Calculated properties

Calculations on a free-standing ZrO2 slab (parent phase: polar orthorhombic Pca21, orientation: (010), cation layers: 6) (polarization axis c, 2×1 in-plane supercell, no surface passivation, 1 Zr replaced by Sr plus 1 O vacancy per 54 Å², substitution in the cation layer nearest the surface) with r2SCAN on r2SCAN+rVV10 geometries (remark: the same calculation in r2SCAN+rVV10 missed its lab check; includes a rearrangement of a face with the dopants in the middle) yield an E_seg (vs. film center, < 0 favorable) of -0.913 eV per Sr.